First-principles data

| Compound | Space group | System | Method | Remark | Result |
|---|---|---|---|---|---|
| SiH$_3$OH* on Mo(321) | - | - | detailed balance with unit sticking on r²SCAN+rVV10//rev-vdW-DF2 | the same calculation in rev-vdW-DF2 missed its lab check on binding energies; some starts fell apart, so it may be short-lived | log10 of the rate constant for desorption in s⁻¹ at 200 °C -11.0; log10 of the rate constant for desorption in s⁻¹ at 300 °C -6.0; log10 of the rate constant for desorption in s⁻¹ at 400 °C -2.5 |
| rearranged configuration of a-Si$_3$N$_4$ with surface NH$_2$ and NH after HCl adsorption at 1.7 molecules/nm² | - | removal of one surface atom as NH3(g), 1.16 nm² cell | HSE06//r²SCAN+rVV10 | not checked against measurements; a rebuilt layer, which a real surface needn't reach; an upper bound; one patch of a glass that a learned potential made | minimum removal energy over the sites sampled, any ligands coming from the surface 2.58 eV |
| Si(100)-(2×1):H with one H per dimer atom | - | tetrakis(ethylmethylamido)hafnium adsorbed, 1.18 nm² cell | optB88-vdW//r²SCAN+rVV10 | not checked against measurements | adsorption energy of the intact molecule, negative when bound -1.07 eV |
| the reaction CH3N* → CH3* + N* on Si-terminated tetragonal WSi2(112) | - | - | harmonic transition-state theory on r²SCAN+rVV10//rev-vdW-DF2 | the same calculation in rev-vdW-DF2 missed its lab check on barriers | 200 °C forward rate constant, log10(k/s⁻¹) -7.5; 300 °C forward rate constant, log10(k/s⁻¹) -3.7; 400 °C forward rate constant, log10(k/s⁻¹) -1.0; log10 of the reverse rate constant in s⁻¹ at 300 °C, per site at unit coverages -13.1 |
| amorphous InGaZnO$_4$ with a low mass density of 5.53 g cm⁻³ | - | O atom (bonded to 1 Ga and 2 Zn; 3.03 Å from the defect) at an O vacancy holding one H (charge -1; as H on metal; the missing O was bonded to 1 In and 2 Zn; nearest metals Zn at 1.2 Å, In at 1.9 Å, Zn at 2.1 Å, Ga at 3.1 Å and Zn at 3.7 Å) | r2SCAN | such values missed their lab check; a learned potential made the glass; metals trap two of the electrons, and in HSE06 such forms are almost never as stable as charge +1; includes a lasting rearrangement of the glass | ¹⁷O quadrupole coupling constant (C_Q) 4.70 MHz; EFG asymmetry parameter η 0.40 |
| orthorhombic Pca2_1 HfO$_2$:Y (6.25% of cation sites) with compensating vacancies on 1.56% and additional uncompensated vacancies on 1.56% of the O sites | - | stress-free, one quasi-random Hf30Y2O62 cell, single domain, axis 1 the long one and 3 along the polarization as counted from fluorite | PBEsol | not checked against measurements | C11 366 GPa; C22 372 GPa; C33 366 GPa; C23 126 GPa; C13 117 GPa; C12 148 GPa |
| amorphous SiO$_2$ (low density) | - | one HCl molecule, at one cell's bottleneck, in a ring of 9 Si and 9 O atoms, centred 2.44 Å from the nearest atom of the undisturbed glass, closest contact H to O 1.67 Å, at the transition state | r²SCAN+rVV10 | the glass is a bond-switching model; the top is approximate, as no saddle converged | net AIM charge on the molecule -0.02 e; molecular bond length d 1.296 Å; maximum displacement d$_{max}$ of any glass atom 0.31 Å; energy cost of deforming the glass 0.17 eV |
| gas-phase ion-pair formation e⁻ + Ir(chd) → Ir⁻ + chd⁺ + e⁻ | - | chd: 1,3-cyclohexadiene | ωB97M-V//ωB97X-D3(BJ) | not checked against measurements; unsure, as CCSD(T) disagrees | E$_{th}$ (thermochemical, 0 K) 8.61 eV |
| the aqueous cleavage of the Si-O bond of Si(OH)3-OH by NH2OH (by its O) | - | 3 further explicit waters, etchant at 1 mol/L, associative path | ωB97M-V/C-PCM//B3LYP-D4 | this method missed its lab check; the change with temperature is unreliable | log10(k$_{Eyring}$/s⁻¹) per bond at 80 °C with 1 mol/L etchant -0.3 |
| Ni2Zn3Si | Fd-3m | r2SCAN structure | PBEsol + Boltzmann transport with a constant mean free path | the same calculation in r2SCAN missed its lab check | normal Hall coefficient at 295 K (low field, negative for n-type conduction) 2.19 ×10⁻¹⁰ m³/C |
| 4H-CSi | - | Ag substitutional on C (Ag$_{C}$), 4H polytype, hexagonal (h) C site, charge +3, no free-carrier scattering, averaged over directions | r²SCAN + T-matrix and Boltzmann transport | this method missed its lab check on dopants that give free carriers; the defect's scattering is probably a little low | lattice thermal conductivity at 300 K for a defect concentration of 1 × 10¹⁷ cm⁻³ 425 W/(m·K); phonon thermal conductivity at 300 K and a defect density of 1 × 10¹⁸ cm⁻³ 405 W/(m·K); κ$_{ph}$ (T = 300 K, n$_{def}$ = 1 × 10¹⁹ cm⁻³) 329 W/(m·K); κ$_L$ at 300 K with 1 × 10²⁰ defects/cm³ 148 W/(m·K) |
| gas-phase reaction SiMe(OMe)3 → SiMe(OMe)2 + OMe | - | - | a collision-limit estimate on ωB97M-V//PBE0-D3(BJ) | not checked against measurements | upper bound on log10(k∞/s⁻¹) at 200 °C -37.4; upper bound on log10(k∞/s⁻¹) at 300 °C -27.5; upper bound on log10(k∞/s⁻¹) at 400 °C -20.6 |
| polar o-phase of ZrO$_2$ (Pca2₁) | - | (011) film at -3% biaxial strain, single domain, axis 1 the long one and 3 along the polarization as counted from fluorite | LDA | not checked against measurements | C44 81 GPa; C55 101 GPa; C66 144 GPa |
| HfSi$_2$ | Cmcm, #63 | random distribution of silicon vacancies, 5.9 per 100 lattice sites, or 9% of the Si sites | PBEsol | - | ρ$_{calc}$ 8.10 g cm⁻³; (V − V$_{perfect}$)/V$_{perfect}$ at equal number of lattice sites (uncertainty ≥ 0.5 pp) -1.2 % |
| pristine Cu$_2$O(111) | - | ordered monolayer of the carboxylic acid C12H24O2 (R-COOH → RCOO* + H*, R = undecyl, H* on a surface anion), 3.23 molecules per nm², 1 per cell | BEEF-vdW on rev-vdW-DF2 geometries | this kind of calculation missed its lab check; such changes were mostly too negative; a non-stoichiometric surface may be more stable; protons moved, so the layer isn't quite the equation's product; includes a rearrangement of the surface | work function shift relative to the uncoated surface, from the vacuum potential step in the absence of band bending -1.28 eV |
| wurtzite GaN alloyed with La at 16.7% of the cation sites | - | stress-free, one quasi-random Ga40La8N48 cell, single domain | HSE06 | not checked against measurements | e33 piezoelectric coefficient 0.90 C m⁻²; e31 piezoelectric coefficient -0.51 C m⁻²; e15 piezoelectric coefficient -0.42 C m⁻²; e$_{31}$,f -0.82 C m⁻² |
| polar o-Hf$_{0.5}$Zr$_{0.5}$O$_2$ with 6.25% of the cations replaced by Al and 1.56% of the O sites left vacant as compensation | - | (111) film at -1% biaxial strain, one quasi-random Hf15Zr15Al2O63 cell, uniform polarization reversal with oxygen crossing the cation planes, through Pbcm | r2SCAN | not checked against measurements | energy barrier to polarisation reversal, ΔE$_b$ 148.8 meV per formula unit; ΔE between final and initial polarization states, E$_{final}$ − E$_{initial}$, with dopants kept on their original sites 11.5 meV per formula unit; c-axis spontaneous polarization, half the polarization change on switching 73.7 μC/cm2 |
| bare Cu(111) surface | - | O atom (bonded to C; O-C 1.17 Å; one of 2 alike) of intact adsorbed tricarbonyl(1,3-cyclohexadiene)ruthenium, coverage 1.14 per nm² | r²SCAN+rVV10 | at best metastable, as a reacted form is lower | height above the topmost non-hydrogen atom of the adsorbate-free surface 2.5 Å |
| amorphous In-Ga-Zn oxide (In:Ga:Zn = 5:1:3) | - | O atom (bonded to 1 In and 3 Zn; 3.08 Å from the defect) at an O vacancy (charge +2; the missing O was bonded to 2 In and 2 Zn; nearest metals In at 2.4 Å, Zn at 2.5 Å, Zn at 2.5 Å, In at 2.7 Å and Zn at 3.0 Å) | LAK on r²SCAN geometries | such values missed their lab check; a learned potential made the glass | ¹⁷O quadrupole coupling constant (C_Q) 1.90 MHz |
| amorphous phase of In-Ga-Zn-O with 3:1:2 cation stoichiometry | - | O atom (bonded to 3 In at 2.03 to 2.14 Å), defect-free, quenched sample 6 | r²SCAN with semicore states | such values missed their lab check; a learned potential made the glass | ¹⁷O quadrupole coupling constant (C_Q) 5.06 MHz |
| CH(ad) → C(ad) + H(ad) on Ir(111) (CH precoverage: 7.8 nm⁻²) | - | 1.03 nm² cell | optB88-vdW//rev-vdW-DF2 | not checked against measurements | reaction energy at infinite separation of the adsorbed species 0.89 eV |
| amorphous Al$_2$O$_3$ film surface with an areal OH density of 7.2/nm² | - | reaction O-H* + AlMe3 → O-AlMe2* + CH4 (AlMe3 = trimethylaluminium) at a full inhibitor layer of bis(dimethylamino)dimethylsilane (bound by SiMe2(NMe2)2 + H* → SiC4H12N* + C2H7N; 1.8 per nm²), less one molecule per cell,, 1.11 nm² cell | r²SCAN+rVV10 | not checked against measurements; one patch of a glass that a learned potential made; the slab has a lower form | transition-state level, with the zero of energy at the separated reactants -1.06 eV; reaction barrier from the adsorbed state 0.75 eV; ΔE$_{TS}$, inhibited minus uninhibited surface, each at its best site 0.47 eV; energy of the adsorbed products relative to the separated reactants -3.05 eV; E(separated products) − E(separated reactants) -2.79 eV |
| GaP | - | phosphorus–gallium divacancy (V$_{P}$–V$_{Ga}$), charge +2, spin 1, about Cs symmetry, nucleus: P with 4 Ga at 2.36 to 2.37 Å, 7.63 Å from the atom with the most spin, mean of 2 alike | DD-PBE0 on HSE06 geometries | - | spin density integrated over the atom's Voronoi cell 0.035 electrons |
| gas-phase DI channel e⁻ + IrFCl$_2$ → 2e⁻ + IrFCl⁺ + Cl | - | - | PBE0-D3(BJ)//ωB97X-D3(BJ) | not checked against measurements | E$_{th}$ (thermochemical, 0 K) 12.64 eV |
| the reaction CH3C(C)CHC(C)CH2* → CH3C(C)CH* + CH2CC* on Ru(10-15) | - | - | harmonic transition-state theory on RPBE//rev-vdW-DF2 | - | 200 °C forward rate constant, log10(k/s⁻¹) 2.5; 300 °C forward rate constant, log10(k/s⁻¹) 4.5; 400 °C forward rate constant, log10(k/s⁻¹) 5.9; log10 of the reverse rate constant in s⁻¹ at 300 °C, per site at unit coverages 3.4 |
| vacuum-separated Hf$_{0.5}$Zr$_{0.5}$O$_2$ (100) slab containing 6 cation planes and constructed from the non-centrosymmetric orthorhombic structure (space group Pca2_1) | - | polar axis c, Hf and Zr in alternate planes, with 2 NH3 taken up on each face per 26 Å² cell | r²SCAN+rVV10 | not checked against measurements; sensitive to the arrangement of H; the k-mesh can miss a band edge | ionisation energy of the positively polarised face 3.59 eV; ionization potential (IP) of the negative polar face 4.31 eV |
| the gas-phase reaction Sr(OEt)2 → Sr(OH)(OEt) + C2H4 | - | - | ωB97M-V//PBE0-D3(BJ) | not checked against measurements | enthalpy change of the reaction at 298 K 54.6 kJ mol⁻¹; Gibbs free energy change of the reaction at 298 K and 1 bar 10 kJ mol⁻¹; Gibbs free energy change of the reaction at 500 K and 1 bar -22 kJ mol⁻¹; Gibbs free energy change of the reaction at 700 K and 1 bar -55 kJ mol⁻¹ |
| 2H-Se$_2$W | - | Ge substitutional on Se (Ge$_{Se}$) | DD-RSH-CAM | - | emission linewidth at 300 K for electron capture by the 0 charge state 0.31 eV |
| wurtzite AlN | P63mc | C on Al's site, charge 0, spin 1/2, about Cs symmetry, nucleus: Al with 4 N at 1.87 to 1.94 Å, 2.62 Å from the atom with the most spin, mean of 2 alike | r²SCAN on HSE06 geometries | - | ²⁷Al C$_Q$ 3.73 MHz; spin density integrated over the atom's Voronoi cell 0.026 electrons |
| O at the coincidence interface of Cu(111) with Ru(0001) | - | one solute atom per 0.72 nm², matched at 13:12 surface cells, rotated by 16.1°, Ru strained by -2.7% and -2.7% | r2SCAN | not checked against measurements; an idealized interface, with no sites tried inside the Ru | solute binding energy at the most stable site relative to an interstitial site in bulk Cu, negative if bound -0.81 eV |
| O vacancy near the amorphous Al$_2$O$_3$/amorphous In$_3$GaZn$_2$O$_8$ interface | - | 3.2 Å into the amorphous Al2O3 from interface 1, at a site bonded to 3 Al | HSE06 | one site in one model; one charge is only metastable; this method missed its lab check | ε(+1/0) − E$_{VBM}$, a-In$_3$GaZn$_2$O$_8$ 2.69 eV; (+1/0) charge transition level below the CBM of amorphous In$_3$GaZn$_2$O$_8$ -0.42 eV; ε(+1/0) − E$_{VBM}$, a-Al$_2$O$_3$ 2.67 eV; (+1/0) charge transition level below the CBM of amorphous Al$_2$O$_3$ 2.77 eV |
| AlBr on Al-terminated γ-TiAl(110) | - | - | r²SCAN+rVV10//rev-vdW-DF2 | the same calculation in rev-vdW-DF2 missed its lab check on binding energies; the slab's lower magnetic state isn't used | adsorption Gibbs free energy ΔG$_{ads}$(T, p) at T = 200 °C and p = 10 Pa, harmonic approximation -1.66 eV; adsorption Gibbs free energy ΔG$_{ads}$(T, p) at T = 300 °C and p = 10 Pa, harmonic approximation -1.42 eV; adsorption Gibbs free energy ΔG$_{ads}$(T, p) at T = 400 °C and p = 10 Pa, harmonic approximation -1.19 eV |